DFT results

formula & symmetry & system & theory & remark & result \\
\hline
KLi4NBr2 & #166 & - & r2SCAN+D4 & - & effective mass of electrons 0.40 mₑ \\
1T-TaS2 & - & - & DFT (LDA) & - & density of states within about 0.2 eV of the Fermi energy 0.453 states/eV per atom; ⟨vF⟩ 5.756 10⁵ m/s \\
WPd3 & #139 & -1% uniaxial strain along [110] & DFT (r2SCAN) & - & unit cell dimension a 3.831 Å; lattice parameter c 8.020 Å; density ρ 14.20 g/cc; average nearest-neighbour interatomic distance 2.693 Å; minimum first-shell distance around Pd 2.693 Å; longest Pd–X distance (X = first-shell neighbor) 2.773 Å \\
La2Rh3Ge & #166 & - & DFT (r2SCAN) & doubtful: two programs disagree under PBEsol & lattice parameter c 12.02 Å \\